{"formula": "bare (0001) surface of α-Al₂O₃", "case": "surface Al atom (bonded to 3 O and H; 0.2 Å above the adsorbate-free surface's top heavy atom) beside reacted SiHMe3 (split into C2H7Si (on Al and O) and CH3 (on Al)), adsorbed at a surface density of 0.73 × 10¹⁴ per cm²", "xc": "r2SCAN ΔSCF on r2SCAN+rVV10 geometries", "remark": "its lab check passed, but had no case like this; its calibration, in a metal, may not carry over; other products may be lower", "BE(Al 2p3/2) relative to E_vac of the surface prior to adsorption (single-line experimental calibration) [eV]": 78.74}